Calculated properties

According to DFT-r2SCAN, Y₃Rh₂PtSn₃ (P-62m, #189) has a 4d-projected electron count per Y site in the occupied bands of 2.1, an occupied Y 4d band center relative to the Fermi level of -2.40 eV, a 4d-projected electron count per Rh site in the occupied bands of 8.5, an occupied Rh 4d band center relative to the Fermi level of -2.22 eV, a 5d-projected electron count per Pt site in the occupied bands of 9.0 and an occupied Pt 5d band center relative to the Fermi level of -3.84 eV.
At the r2SCAN+rVV10 level, C₈H₁₃CdCl₂N₅O₄ (P-1, #2) shows a 2p-projected electron count per N site in the occupied bands of 3.6, a VBM-referenced center of mass of the occupied N 2p partial DOS of -5.14 eV, a 1s-projected electron count per H site in the occupied bands of 0.6, a VBM-referenced center of mass of the occupied H 1s partial DOS of -6.44 eV, a 3p-projected electron count per Cl site in the occupied bands of 5.7 and a VBM-referenced center of mass of the occupied Cl 3p partial DOS of -1.76 eV.
According to r2SCAN+U+rVV10, RbTiSnCl6 (C2) has a 4p-projected electron count per Rb site in the occupied bands of 6.0, a VBM-referenced center of mass of the occupied Rb 4p partial DOS of -10.17 eV, a 3d-projected electron count per Ti site in the occupied bands of 2.4, a VBM-referenced center of mass of the occupied Ti 3d partial DOS of -2.49 eV, a 5s-projected electron count per Sn site in the occupied bands of 1.9 and a VBM-referenced center of mass of the occupied Sn 5s partial DOS of -4.92 eV.
According to DFT-r2SCAN, KMn5Se8 (C2/m) has a 3p-projected electron count per K site in the occupied bands of 6.0, an occupied K 3p band center relative to the Fermi level of -14.48 eV, a 3d-projected electron count per Mn site in the occupied bands of 5.3, an occupied Mn 3d band center relative to the Fermi level of -3.61 eV, a 4p-projected electron count per Se site in the occupied bands of 4.8 and an occupied Se 4p band center relative to the Fermi level of -3.15 eV.
At the r2SCAN+U level, Y₂MnGe₄O₁₂ (Cmme, #67) shows a 4p-projected electron count per Ge site in the occupied bands of 1.0, a VBM-referenced center of mass of the occupied Ge 4p partial DOS of -5.69 eV, a 2p-projected electron count per O site in the occupied bands of 5.0 and a VBM-referenced center of mass of the occupied O 2p partial DOS of -3.95 eV.
According to r2SCAN+rVV10, C₁₀H₂Ag₄O₈ (P2₁/c, #14) has a 2p-projected electron count per O site in the occupied bands of 4.7 and a VBM-referenced center of mass of the occupied O 2p partial DOS of -4.27 eV.
At the DFT-r2SCAN level, Ti₅VZn₂ (I4/mmm, #139) shows a 3d-projected electron count per Ti site in the occupied bands of 3.0, an occupied Ti 3d band center relative to the Fermi level of -1.34 eV, a 3d-projected electron count per V site in the occupied bands of 3.9, an occupied V 3d band center relative to the Fermi level of -1.42 eV, a 3d-projected electron count per Zn site in the occupied bands of 9.9 and an occupied Zn 3d band center relative to the Fermi level of -7.28 eV.
According to DFT-r2SCAN, Cs₂HfMo₃O₁₂ (C2/c, #15) has a 5p-projected electron count per Cs site in the occupied bands of 6.0, a VBM-referenced center of mass of the occupied Cs 5p partial DOS of -5.42 eV, a 5d-projected electron count per Hf site in the occupied bands of 1.6, a VBM-referenced center of mass of the occupied Hf 5d partial DOS of -3.02 eV, a 4d-projected electron count per Mo site in the occupied bands of 3.4 and a VBM-referenced center of mass of the occupied Mo 4d partial DOS of -3.36 eV.
At the DFT-r2SCAN level, Rh₂CoGa (Fm-3m, #225) shows a 4p-projected electron count per Ga site in the occupied bands of 2.3 and an occupied Ga 4p band center relative to the Fermi level of -3.95 eV.
At the DFT-r2SCAN level, GaSbO4 (P21/c) shows a 5p-projected electron count per Sb site in the occupied bands of 1.1, a VBM-referenced center of mass of the occupied Sb 5p partial DOS of -5.16 eV, a 2p-projected electron count per O site in the occupied bands of 5.0 and a VBM-referenced center of mass of the occupied O 2p partial DOS of -2.91 eV.
At the DFT-r2SCAN level, LaPdGe₃ (P2/m, #10) shows a 5d-projected electron count per La site in the occupied bands of 2.1, an occupied La 5d band center relative to the Fermi level of -2.52 eV, a 4f-projected electron count per La site in the occupied bands of 0.2, an occupied La 4f band center relative to the Fermi level of -1.83 eV, a 4d-projected electron count per Pd site in the occupied bands of 9.2 and an occupied Pd 4d band center relative to the Fermi level of -3.85 eV.
At the DFT-r2SCAN level, BaAgGa (C2/m, #12) shows a 5p-projected electron count per Ba site in the occupied bands of 6.0, an occupied Ba 5p band center relative to the Fermi level of -14.06 eV, a 4d-projected electron count per Ag site in the occupied bands of 9.8, an occupied Ag 4d band center relative to the Fermi level of -4.91 eV, a 4s-projected electron count per Ga site in the occupied bands of 1.5 and an occupied Ga 4s band center relative to the Fermi level of -6.06 eV.
At the DFT-r2SCAN level, Co₃Ir (Cmmm, #65) shows a 3d-projected electron count per Co site in the occupied bands of 7.7, an occupied Co 3d band center relative to the Fermi level of -2.97 eV, a 5d-projected electron count per Ir site in the occupied bands of 8.1 and an occupied Ir 5d band center relative to the Fermi level of -3.74 eV.
According to r2SCAN+rVV10, La₂YP₃ (P-3m1, #164) has a 5d-projected electron count per La site in the occupied bands of 1.9, a 4f-projected electron count per La site in the occupied bands of 0.2, an occupied La 4f band center relative to the Fermi level of -1.25 eV, a 4d-projected electron count per Y site in the occupied bands of 1.8, a 3p-projected electron count per P site in the occupied bands of 4.0 and an occupied P 3p band center relative to the Fermi level of -1.69 eV.
At the DFT-r2SCAN level, La₂NiGe₃ (P6/mmm, #191) shows a 4s-projected electron count per Ge site in the occupied bands of 1.3, an occupied Ge 4s band center relative to the Fermi level of -8.87 eV, a 4p-projected electron count per Ge site in the occupied bands of 2.9 and an occupied Ge 4p band center relative to the Fermi level of -2.90 eV.
At the r2SCAN+rVV10 level, La₃SbPO (P2₁/m, #11) shows a 5p-projected electron count per Sb site in the occupied bands of 3.8, an occupied Sb 5p band center relative to the Fermi level of -2.12 eV, a 3p-projected electron count per P site in the occupied bands of 3.8, an occupied P 3p band center relative to the Fermi level of -2.61 eV, a 2p-projected electron count per O site in the occupied bands of 4.7 and an occupied O 2p band center relative to the Fermi level of -5.01 eV.
At the DFT-r2SCAN level, Sr₂Pd₆BAs (R-3m, #166) shows a 4p-projected electron count per As site in the occupied bands of 3.9 and an occupied As 4p band center relative to the Fermi level of -3.76 eV.
At the DFT-r2SCAN level, Mg3Au4Zn (P4/mmm) shows a 5d-projected electron count per Au site in the occupied bands of 9.8, an occupied Au 5d band center relative to the Fermi level of -5.09 eV, a 3d-projected electron count per Zn site in the occupied bands of 10 and an occupied Zn 3d band center relative to the Fermi level of -7.90 eV.
At the r2SCAN+rVV10 level, Nb₃SBr₆Cl (P3m1, #156) shows a 4d-projected electron count per Nb site in the occupied bands of 4.0, a VBM-referenced center of mass of the occupied Nb 4d partial DOS of -2.55 eV, a 3p-projected electron count per S site in the occupied bands of 4.3, a VBM-referenced center of mass of the occupied S 3p partial DOS of -3.14 eV, a 4p-projected electron count per Br site in the occupied bands of 5.2 and a VBM-referenced center of mass of the occupied Br 4p partial DOS of -3.50 eV.
At the DFT-r2SCAN level, Li2CaSiS4 (I-42m) shows a 3p-projected electron count per Si site in the occupied bands of 2.2, a 3p-projected electron count per S site in the occupied bands of 5.0 and a VBM-referenced center of mass of the occupied S 3p partial DOS of -2.22 eV.
According to DFT-r2SCAN, Tb3ReB7 (Cmcm) has a 5d-projected electron count per Tb site in the occupied bands of 2.1, an occupied Tb 5d band center relative to the Fermi level of -3.02 eV, a 5d-projected electron count per Re site in the occupied bands of 5.7, an occupied Re 5d band center relative to the Fermi level of -2.84 eV, a 2p-projected electron count per B site in the occupied bands of 2.4 and an occupied B 2p band center relative to the Fermi level of -3.64 eV.
According to DFT-r2SCAN, La₈CoNiIr₂ (Cmmm, #65) has a 5d-projected electron count per La site in the occupied bands of 2.1, an occupied La 5d band center relative to the Fermi level of -1.87 eV, a 4f-projected electron count per La site in the occupied bands of 0.2, an occupied La 4f band center relative to the Fermi level of -1.97 eV, a 3d-projected electron count per Co site in the occupied bands of 7.9 and an occupied Co 3d band center relative to the Fermi level of -1.72 eV.
According to DFT-r2SCAN, Ca2In2Ga (C2/m) has a 5s-projected electron count per In site in the occupied bands of 1.3, an occupied In 5s band center relative to the Fermi level of -5.51 eV, a 5p-projected electron count per In site in the occupied bands of 2.6, an occupied In 5p band center relative to the Fermi level of -2.09 eV, a 4s-projected electron count per Ga site in the occupied bands of 1.2 and an occupied Ga 4s band center relative to the Fermi level of -6.49 eV.
According to DFT-r2SCAN, La₂Ta₃Si₄ (P2₁/c, #14) has a 5d-projected electron count per La site in the occupied bands of 2.5, an occupied La 5d band center relative to the Fermi level of -2.60 eV, a 4f-projected electron count per La site in the occupied bands of 0.2, an occupied La 4f band center relative to the Fermi level of -1.83 eV, a 5d-projected electron count per Ta site in the occupied bands of 4.1 and an occupied Ta 5d band center relative to the Fermi level of -2.13 eV.